Q: What does rev-vdW-DF2 give for 1T-TiTe2 (space group P-3m1) (remark: without LO-TO splitting)?
A: The maximum zone-center phonon frequency (no LO-TO splitting) is 266 cm-1.

Task: estimate the SevenNet-l3i5 (machine-learned potential) result for CoVAsO₆ (space group #9) (remark: without LO-TO splitting).
Answer: maximum zone-center phonon frequency (no LO-TO splitting) 917 cm-1

Task: estimate the PET-OMAD-S (machine-learned potential) result for InGaAlP3 (space group P3m1) (remark: without LO-TO splitting).
Answer: maximum zone-center phonon frequency (no LO-TO splitting) 444 cm-1

Q: What does SevenNet-l3i5 (machine-learned potential) give for Na₂ZnNbO₄ (space group #187) (remark: without LO-TO splitting)?
A: The maximum zone-center phonon frequency (no LO-TO splitting) is 737 cm-1.